* NbCr3C4 (space group Pm-3m), -3% biaxial strain in the (001) plane, other dimensions held: PET-OMat-S (machine-learned potential) energy relative to the unstrained cell 27.94 meV/atom, mean in-plane stress, positive in tension -18.16 GPa
* cubic potassium hexabromotellurate (space group Fm-3m, No. 225), uniaxial strain ε = -2% along [001]: MACE-MPA-0+D3(BJ) (machine-learned potential) energy relative to the unstrained cell 0.517 meV/atom, uniaxial stress, positive in tension -0.246 GPa
* Bi₃SbV₄O₁₆ (space group P2, No. 3), (100)-plane biaxial strain: +1.6%, cell clamped out of plane: r²SCAN energy relative to the unstrained cell 2.941 meV/atom, mean in-plane stress, positive in tension 2.513 GPa
* barium titanium selenide (space group P6₃/mmc, No. 194), +2% [0001] uniaxial strain, lateral dimensions fixed: PBEsol energy relative to the unstrained cell 2.805 meV/atom, uniaxial stress, positive in tension 1.912 GPa